DFT results

| compound | symmetry | functional | computed E$_{gap}$ [eV] |
|---|---|---|---|
| CdSe$_2$Te$_4$Zn$_5$ | #156 | GW (G₀W₀@r2SCAN) | 1.41 |
| Ba$_2$PtNiSb$_2$ (barium platinum nickel antimonide) | #187 | GAM | 0.00 |